Computed values

When the (100) surface of Sr4As2O in I4/mmm (9.7 Å film) is calculated with HSE06@PBE, the calculated band gap is 1.05 eV.
We ran PBE+D3(BJ) on a sheet of Sb2Se2Te in R3m (2 layers) and found that its cleavage energy is 0.50 J/m².